DFT results

We ran GGA-PBE on LuGaAl2O6 (space group R3) and found that its orientationally averaged effective hole mass (harmonic average) is 1.661 m_0.
When CdPbO3 (space group Pm-3m) is calculated with MACE-MPA-0 (machine-learned potential) (remark: without LO-TO splitting), the maximum zone-center phonon frequency (no LO-TO splitting) is 712 cm-1.